{"formula": "Ta4N5", "sg": "I4/m", "case": "B trapped at a vacancy of N, the lowest of the inequivalent N sites, B next to 5 Ta", "xc": "PBEsol on rescaled r2SCAN geometries", "remark": "not checked against measurements", "binding energy of interstitial B to the vacancy (positive if they attract, without zero-point energy) [eV]": 3.17, "binding energy of interstitial B to the vacancy (positive if they attract, with zero-point energy from r2SCAN) [eV]": 3.18}
{"formula": "Al₃Ni₂", "sg": "P3̄m1", "case": "V_Ni–B complex, B next to 8 Al and 3 Ni", "xc": "DFT (r2SCAN)", "remark": "not checked against measurements; the lowest interstitial has a host atom off its site, which may take a high barrier to reach; in the undisturbed crystal it would dissolve less, bind to vacancies more strongly and perhaps move faster", "binding energy of interstitial B to the vacancy (positive if they attract, without zero-point energy) [eV]": 1.34, "binding energy of interstitial B to the vacancy (positive if they attract, with zero-point energy) [eV]": 1.34}
{"formula": "Ni₂Si", "sg": "Pnma", "case": "V_Ni–B complex, the lowest of the inequivalent Ni sites, B next to 8 Ni, one Si atom moved from its own site to a site of Ni", "xc": "PBEsol on rescaled r2SCAN geometries", "remark": "not checked against measurements; includes the vacancy's move to another kind of site", "binding energy of interstitial B to the vacancy (positive if they attract, without zero-point energy) [eV]": 0.82, "binding energy of interstitial B to the vacancy (positive if they attract, with zero-point energy from r2SCAN) [eV]": 0.86}
{"formula": "TiAlN2", "sg": "I41/amd", "case": "B trapped at a vacancy of Al, B next to 3 N, one Ti atom moved from its own site to a site of Al", "xc": "r2SCAN+rVV10 on rescaled r2SCAN geometries", "remark": "not checked against measurements; the lone vacancy reconstructs, with one Ti atom moved from its own site to a site of Al", "binding energy of interstitial B to the vacancy (positive if they attract, without zero-point energy) [eV]": 4.21, "binding energy of interstitial B to the vacancy (positive if they attract, with zero-point energy from r2SCAN) [eV]": 4.22}